Computed values

* SiO2: α-quartz with 2 C and 1 N added, and 2 O removed, in charge state +1, structure f2e5cb: PBEsol net change in energy since the start -4.26 eV